Simulation summary

| Formula | Case | Method | Remark | Electron barrier shift (positive for an increase in effective work function) [eV] |
|---|---|---|---|---|
| Ti vacancy in a stack of monoclinic HfO2(010) between TiN(001) electrodes with 7.5 more O per nm² | topmost electrode plane facing the oxide at interface 1, 5 N + 1 O ligands, Ns = 9.4×10¹³ cm⁻² | PBEsol | one site in one model; includes another atom's leaving its site; includes a wider rearrangement of the stack; another form of the defect shifts it differently; only its sign was checked against measurements | -0.09 |